{"compound": "lone In ad-atom directly on MgO(100), with no layer in between", "method": "transition-state theory on rev-vdW-DF2 with r2SCAN+rVV10's prefactor", "remark": "the same calculation in r2SCAN+rVV10 missed its lab check on barriers; only a scale, as the barrier is under 3 kT", "Γ_hop per path in the easiest direction at 25 °C [s⁻¹]": 3e+11, "Γ_hop per path in the easiest direction at 100 °C [s⁻¹]": 3.7e+11, "Γ_hop per path in the easiest direction at 250 °C [s⁻¹]": 4.6e+11, "Γ_hop per path in the easiest direction at 400 °C [s⁻¹]": 5.2e+11}
{"compound": "interstitial O in a non-crystalline In-Ga-Zn mixed oxide (In:Ga:Zn = 3:2:1 by moles of metal)", "system": "site in which it sits as a peroxide ion with charge 0, the two O atoms having In neighbours at 2.11, 2.34, 2.56 Å and at 2.17, 2.26, 2.31 Å respectively", "method": "DFT-r2SCAN", "remark": "a learned potential made the glass; not checked against measurements, and a related check on crystals missed; a single hole may be bound too weakly; one site in one model; a lower form exists; includes a lasting rearrangement of the glass", "effective U of the defect [eV]": 0.06}
{"compound": "reaction of adsorbed Pt(acac)2 with adsorbed O to Pt(acac)* + CH3C(O)2CHC(CH3)O* on Pt(111)", "system": "acac: acetylacetonate", "method": "harmonic transition-state theory on optB88-vdW//rev-vdW-DF2", "remark": "the same calculation in rev-vdW-DF2 missed its lab check on barriers; the saddle is only one stage's, and another may be higher; DFT didn't follow the whole path", "log10 of the forward rate coefficient in s⁻¹ per surface site at 200 °C, for unit coverages of the reactants": -5.8, "log10 of the forward rate coefficient in s⁻¹ per surface site at 300 °C, for unit coverages of the reactants": -2.8, "log10 of the forward rate coefficient in s⁻¹ per surface site at 400 °C, for unit coverages of the reactants": -0.6, "log10 of the backward rate constant in site⁻¹ s⁻¹ at 300 °C and unit coverages": 2.8}
{"compound": "N2H4* → NH2NH* + H* step on an Ir(111) slab with 2.5 Me-amd per nm² already adsorbed", "system": "1.61 nm² cell, Me-amd: N,N'-dimethylacetamidinate", "method": "r2SCAN+rVV10//rev-vdW-DF2", "remark": "the same calculation in rev-vdW-DF2 missed its lab check on clean surfaces' barriers; any barrier to entering the layer is left out", "transition-state energy relative to the gas-phase reactant [eV]": -0.75}
{"compound": "a-InGaO (In:Ga = 1:5)", "system": "O atom (bonded to 3 Ga; 3.67 Å from the defect) at an O vacancy (charge +2; the missing O was bonded to 3 Ga; nearest metals Ga at 2.0 Å, Ga at 2.0 Å, Ga at 2.3 Å, Ga at 2.8 Å and Ga at 3.0 Å)", "method": "HSE06 on r2SCAN geometries", "remark": "such values missed their lab check; a learned potential made the glass", "¹⁷O C_Q [MHz]": 5.12}
{"compound": "Ag(111) slab, initially bare, with F surface coverage of 3.5 atoms per square nanometre", "system": "removal of one surface atom as Ag(g), in-plane supercell area: 0.86 nm2", "method": "RPBE//r2SCAN+rVV10", "remark": "not checked against measurements; an upper bound", "lowest-energy removal cost among the sites examined, any ligands taken off the surface [eV]": 2.09}
{"compound": "bare α-Al2O3(0001)", "system": "C atom (bonded to 2 H and 2 F) of intact adsorbed CH2F2, coverage 0.73 per nm²", "method": "r2SCAN ΔSCF on r2SCAN+rVV10 geometries", "remark": "not checked against measurements; less sure, as electrons probably drifted into a level that the hole pulls down", "C 1s CLS (reference: C bonded to 2 H and 2 F in CH2F2 gas) [eV]": -0.76, "C 1s final-state shift with respect to C bonded to 2 H and 2 F in the free CH2F2 molecule [eV]": -1.59}
{"compound": "interstitial Ti atom in organosilicate glass (SiCOH) with CH3:Si = 1:1", "system": "q = +1 e, Fermi level in mid-gap, arithmetic mean over the global-minimum sites of the cells", "method": "DFT-r2SCAN", "remark": "not checked against measurements; the glass is a bond-switching model", "E_sol (ref. bulk Ti) [eV]": 1.67, "solution energy (atomic Ti reference) [eV]": -2.97}